DFT results

compound & symmetry & theory & electronic permittivity in HSE06 \\
\hline
Li2CN2 & P63/mmc & HSE06, on the structure from r2SCAN & 2.77 \\
tetragonal Li$_{2}$CaSiO$_{4}$ & I$\bar{4}$2m & HSE06, on the structure from r2SCAN & 2.82 \\
trigonal NaAg$_{3}$Sc$_{4}$S$_{8}$ & P$\bar{3}$m1 & HSE06, on the structure from r2SCAN+rVV10 & 7.12 \\
monoclinic ordered Na$_{0.25}$Li$_{0.75}$BF$_{4}$ & P2/m & HSE06, on the structure from r2SCAN & 1.77 \\